DFT results

We ran r2SCAN+U on CoInGaO4 (Imma) (remark: without LO-TO splitting) and found that its top optical phonon is 687 cm-1.